At the DFT-r2SCAN level, monoclinic SrIn2Sn3 (space group C2/c) shows a CIELAB lightness L* of 89, a CIE a* of 0.00, a b* value of 0.00 and a C* (CIELAB color) of 0.00.
According to DFT-r2SCAN, orthorhombic SrPt2Al5 (space group Immm) has a CIELAB lightness L* of 77, a CIE a* of 3, a b* value of -2 and a C* (CIELAB color) of 4.
At the DFT-r2SCAN level, tetragonal BaCu4Ga2 (space group I4/mcm) shows a CIELAB lightness L* of 74, a CIE a* of 4, a b* value of 1 and a C* (CIELAB color) of 4.
According to DFT-r2SCAN, Zr4PdPt3 (space group Pm) has a CIELAB lightness L* of 76, a CIE a* of 0.00, a b* value of 6 and a C* (CIELAB color) of 6.
At the DFT-r2SCAN level, monoclinic Pt2Cu5Au2 (space group C2/m) shows a CIELAB lightness L* of 82, a CIE a* of 1, a b* value of 5 and a C* (CIELAB color) of 5.
According to DFT-r2SCAN, Cu5Au6Si (space group Immm) has a CIELAB lightness L* of 84, a CIE a* of 5, a b* value of 13 and a C* (CIELAB color) of 13.
According to DFT-r2SCAN, tetragonal BaPdInSi2 (space group I4mm) has a CIELAB lightness L* of 76, a CIE a* of 0.00, a b* value of 4 and a C* (CIELAB color) of 4.
At the DFT-r2SCAN level, rhombohedral Y3MgCu4 (space group R-3m) shows a CIELAB lightness L* of 76, a CIE a* of -5, a b* value of 16 and a C* (CIELAB color) of 17.